Calculated properties

CsZr2As3 [P-3m1] by DFT (r2SCAN) => magnetic moment per atom 0.0 μ_B/atom
HfPd [Pm-3m] by DFT (r2SCAN) => magnetic moment per atom 0.0 μ_B/atom
cesium barium bismuth iodide CsBa₂BiI₂ [P3̄m1] by r²SCAN+rVV10 => magnetic moment per atom 0.0 μ_B/atom
Ni3Hg2Sn [Fmm2] by DFT (r2SCAN) => magnetic moment per atom 0.0 μ_B/atom
lanthanum copper tin selenide La₃Cu₃Sn₂Se₂ [I2₁3] by DFT (r2SCAN) => magnetic moment per atom 0.0 μ_B/atom
K3Sc2H9 [P63/m] by DFT (r2SCAN) => magnetic moment per atom 0.0 μ_B/atom
GaZr2AsS2 [P-4m2] by DFT (r2SCAN) => magnetic moment per atom 0.0 μ_B/atom
AgScZrTiTe6 [P312] by DFT (r2SCAN) => magnetic moment per atom 0.0 μ_B/atom
NaGaSb2 [P21/c] by r²SCAN+rVV10 => magnetic moment per atom 0.0 μ_B/atom
LaNiRu [Imma] by DFT-PBEsol => magnetic moment per atom 0.0 μ_B/atom
(CO₂)₅(BCl₃) [P1] by r²SCAN+rVV10 => magnetic moment per atom 0.0 μ_B/atom
pyrite-type OsTe₂ by r²SCAN+rVV10 => magnetic moment per atom 0.0 μ_B/atom
Sr₂ZrSnSi₂O₁₀ [P2₁/c] by hybrid DFT (HSE06) => magnetic moment per atom 0.0 μ_B/atom
K₂Ta₃Ru₈In₂Sn₅ [P4̄m2] by r²SCAN+rVV10 => magnetic moment per atom 0.0 μ_B/atom
RbNaSr₂Ir₆Si₆ [P4mm] by r²SCAN+rVV10 => magnetic moment per atom 0.0 μ_B/atom
half-Heusler NbRhSn by r²SCANh => magnetic moment per atom 0.0 μ_B/atom
layered perovskite Ca₃Ti₂O₇ by DFT (r2SCAN) => magnetic moment per atom 0.0 μ_B/atom
KMgAl₃TiSi₂O₁₂ [C2] by DFT (r2SCAN) => magnetic moment per atom 0.0 μ_B/atom
strontium platinum mercury telluride SrPtHg₃Te [Cmcm] by DFT (r2SCAN) => magnetic moment per atom 0.0 μ_B/atom
intermetallic CoNi₂ [P3̄m1] by OFR2 => magnetic moment per atom 1.0 μ_B/atom
Mg₁₈GeSe₁₃S₆ [R3̄] by r²SCAN+rVV10 => magnetic moment per atom 0.0 μ_B/atom
Ca(BF₄)₂ [I4₁/acd] by DFT (r2SCAN) => magnetic moment per atom 0.0 μ_B/atom
Ca₄Ga₄Al₂O₁₂(O₂) [Cm] by hybrid DFT (HSE06) => magnetic moment per atom 0.0 μ_B/atom
Cd₂Ga₃As₃Se₂ [Imm2] by r²SCAN+rVV10 => magnetic moment per atom 0.0 μ_B/atom